a-InGaZnO4 at a low density of 5.24 g/cm³, In atom (bonded to 6 O; 3.37 Å from the defect) at interstitial H (charge -1; as a hydroxyl; nearest metals Zn at 2.5 Å, In at 2.7 Å, In at 2.9 Å, Zn at 3.0 Å and In at 3.4 Å); HSE06 on r²SCAN geometries (remark: such values missed their lab check, which had only other elements; a learned potential made the glass; the structure isn't a minimum in HSE06; it may ionize in a larger cell; metals trap two of the electrons, and in HSE06 such forms are almost never as stable as charge +1); quadrupole coupling constant C_Q of ¹¹⁵In: 248 MHz
OH-terminated amorphous SiO2 (4.1 OH/nm²), reaction O-H* + (O)2SiH(NMe2)* → (O)3SiH* + HNMe2 (later ligand exchange; following O-H* + SiH(NMe2)3 → O-SiH(NMe2)2* + HNMe2 and then O-H* + O-SiH(NMe2)2* → (O)2SiH(NMe2)* + HNMe2; the grafted Si is bonded to two O of the surface), 1.45 nm² cell; r²SCAN+rVV10 (remark: may be largely strain; one patch of a glass that a learned potential made); formed Si-O bond length in the final state (FS): 1.66 Å